DFT results

Compound & Symmetry & Functional & Remark & Maximum zone-center phonon frequency (no LO-TO splitting) [1/cm] \\
\hline
W2SeO9 & #65 & PET-OMAD-S (machine-learned potential) & without LO-TO splitting & 937 \\